When the reaction H(surface) + 1/2 Cl2(g) → Cl(surface) + 1/2 H2(g) on 4H-SiC(0001), with one H on each top Si atom, after replacing 6.1 H per nm² by Cl (0.98 nm² cell) is calculated with rev-vdW-DF2//r2SCAN+rVV10 (remark: r2SCAN+rVV10 missed its lab check on metals; on the hexagonally stacked one of this polytype's two terraces), the mean reaction energy between zero coverage and this coverage is -1.69 eV.
We ran rev-vdW-DF2//r2SCAN+rVV10 on the reaction H(surface) + 1/2 Cl2(g) → Cl(surface) + 1/2 H2(g) on Ge(100)-(2×1) passivated with one H per dimer atom, in which 0.8 H/nm² have been swapped for Cl (simulation cell with a 1.28 nm² cross-section parallel to the surface) (remark: r2SCAN+rVV10 missed its lab check on metals) and found that its mean reaction energy between zero coverage and this coverage is -1.57 eV.
When the reaction 1/2 F2(g) → F(surface) on initially bare GaN(10-10), after adsorbing 12.2 F per nm² (0.99 nm² cell) is calculated with rev-vdW-DF2//r2SCAN+rVV10 (remark: not checked against measurements; a rebuilt layer, which a real surface needn't reach; this coverage is unstable against its neighbours, or a lower structure was missed), the incremental reaction energy, averaged from 8.1 per nm² up to this coverage is -2.59 eV.
We ran HSE06//r2SCAN+rVV10 on the reaction N(surface) + 3 HCl(g) → 3 Cl(surface) + NH3(g) on initially clean β-Si3N4(10-10) with 3.0 N/nm² replaced by Cl (3 Cl per N) (simulation cell with a 1.32 nm² cross-section parallel to the surface) (remark: not checked against measurements; a rebuilt layer, which a real surface needn't reach; this coverage is unstable against its neighbours, or a lower structure was missed) and found that its incremental reaction energy, averaged from 2.3 per nm² up to this coverage is -1.34 eV.
When the reaction HBr(g) → Br(surface) + 1/2 H2(g) on Br/Rh(111) with 12.1 Br atoms nm⁻² adsorbed on the originally clean surface (simulation cell with a 0.75 nm² cross-section parallel to the surface) is calculated with rev-vdW-DF2//r2SCAN+rVV10 (remark: r2SCAN+rVV10 missed its lab check; a rebuilt layer, which a real surface needn't reach; r2SCAN+rVV10's magnetism here may be an artefact), the mean reaction energy between zero coverage and this coverage is -0.78 eV.
When the reaction 1/2 F2(g) → F(surface) on F/Ir(100) with 20.4 F atoms nm⁻² adsorbed on the originally clean surface (simulation cell with a 1.18 nm² cross-section parallel to the surface) is calculated with rev-vdW-DF2//r2SCAN+rVV10 (remark: r2SCAN+rVV10 missed its lab check; a rebuilt layer, which a real surface needn't reach), the mean reaction energy between zero coverage and this coverage is -2.20 eV and the incremental reaction energy, averaged from 13.6 per nm² up to this coverage is -1.58 eV.